Computed values

| crystal | space group | case | theory | result |
|---|---|---|---|---|
| hexagonal-diamond Ge | P63/mmc | +1.2% shear strain between [11-20] and [0001] | DFT-r2SCAN | strain energy E_s 0.587 meV atom⁻¹; shear stress τ 0.532 GPa |
| MnFe2Ni9 | P4/mmm | +1.6% biaxial strain in the (001) plane, other dimensions held | DFT-PBEsol | D(E) averaged from about 0.4 eV below to about 0.4 eV above E_F 0.814 states/eV per atom; spin polarization P close to the Fermi level -38.52 %; maximum spin magnetic moment on a single atom 3.201 Bohr magnetons; strain energy E_s 7.010 meV atom⁻¹; direction-averaged in-plane stress σ_ip (positive for tension) 7.007 GPa |